Calculated properties

When tetrakis(dimethylamido)zirconium on clean Al(111) (non-dissociative adsorption, θ = 0.91 nm⁻²) is calculated with vdW-DF2 (remark: may include a relaxation of the slab itself), the shortest bond length between an N atom of the adsorbate and an Al atom of the surface is 1.99 angstrom.
When Al(CH3CH(CH2)CH3)2(Me-amd) adsorbed on Al-terminated Ni2Al3(10-11) (Me-amd: N,N'-dimethylacetamidinate) is calculated with rev-vdW-DF2, the closest N(ads)–Al(surf) contact is 2.02 angstrom, the closest C(ads)–Al(surf) contact is 2.05 angstrom, the length of the longest Al-C bond within the adsorbed species is 2.48 angstrom, the max. C-C bond length (adsorbate) is 1.55 angstrom, the length of the longest Al-N bond within the adsorbed species is 2.00 angstrom and the length of the longest C-N bond within the adsorbed species is 1.56 angstrom.